Ge11Si (P1), neutral vacant germanium site (Va_Ge) (site 2 of 11), 24-atom cell; DFT (LDA); total spin moment per cell 0.001 Bohr magnetons; maximum local spin moment 0.000 Bohr magnetons
LuF3 (P-3m1), strontium incorporated on the lutetium sublattice (Sr_Lu), 1 in 9; optB88-vdW (remark: doubtful: a missing or small moment may come from starting with too little spin, or none); total spin moment per cell 0.000 Bohr magnetons; maximum local spin moment 0.000 Bohr magnetons
NaSnP (P6_3mc), neutral interstitial phosphorus (P_i), 24-atom cell; DFT-r2SCAN; total spin moment per cell 1 Bohr magnetons; maximum local spin moment 0.193 Bohr magnetons
Na2SeO4 (Fddd), neutral interstitial sodium (Na_i), 28-atom cell; SCAN; total spin moment per cell 1 Bohr magnetons; maximum local spin moment 0.289 Bohr magnetons
SnGe2N4 (P21/m), neutral Sn vacancy, 28-atom cell; DFT-r2SCAN; total spin moment per cell 4 Bohr magnetons; maximum local spin moment 0.649 Bohr magnetons
CsLiTeO4 (I-4), tantalum incorporated on the tellurium sublattice (Ta_Te), 1 in 4; DFT-PBE; total spin moment per cell 0.999 Bohr magnetons; maximum local spin moment 0.199 Bohr magnetons
ordered Ge0.25Si0.75O2 (Cmmm), neutral interstitial fluorine (F_i), 24-atom cell; DFT-PBE; total spin moment per cell 1 Bohr magnetons; maximum local spin moment 0.525 Bohr magnetons
tetragonal LiInO2, neutral vacant lithium site (Va_Li), under +1.2% of biaxial strain in the (001) plane, 32-atom cell; DFT-PBE; total spin moment per cell 1 Bohr magnetons; maximum local spin moment 0.161 Bohr magnetons
BSb, Si substituting for B in a sheet, 1 in 16; DFT-PBEsol; total spin moment per cell 1 Bohr magnetons; maximum local spin moment 0.109 Bohr magnetons
ordered Zr0.5Ti0.5S2 (P-3m1), neutral interstitial sulfur (S_i), 24-atom cell; rVV10 (remark: doubtful); total spin moment per cell 0.247 Bohr magnetons; maximum local spin moment 0.034 Bohr magnetons
MgCdHgTe3 (P3m1), gallium incorporated on the magnesium sublattice (Ga_Mg), 1 in 4; PBEsol+D3(BJ) (remark: doubtful: the moment doesn't fit the electron count, so bands are partly filled on this k-mesh); total spin moment per cell 0.556 Bohr magnetons; maximum local spin moment 0.096 Bohr magnetons
SiO2 (P1), neutral interstitial hydrogen (H_i), 24-atom cell; DFT-PBE; total spin moment per cell 1 Bohr magnetons; maximum local spin moment 0.263 Bohr magnetons
MgMnTi2O6 (R3), neutral titanium on the manganese site (Ti_Mn), 40-atom cell; DFT-PBE; total spin moment per cell 17 Bohr magnetons; maximum local spin moment 4.310 Bohr magnetons
CdI2, aluminum incorporated on the cadmium sublattice (Al_Cd) in a sheet, under +2.25% of biaxial strain in its plane, 25% Al; DFT-PBE (remark: doubtful); total spin moment per cell 0.078 Bohr magnetons; maximum local spin moment 0.021 Bohr magnetons
perovskite BaSnO3, vanadium incorporated on the tin sublattice, 1 in 8; DFT-PBE; total spin moment per cell 0.925 Bohr magnetons; maximum local spin moment 0.902 Bohr magnetons
CdMnTi2O6 (Pc), neutral vacant titanium site (Va_Ti) (site 2 of 2), 40-atom cell; DFT-PBEsol (remark: not the ground state); total spin moment per cell 16 Bohr magnetons; maximum local spin moment 3.110 Bohr magnetons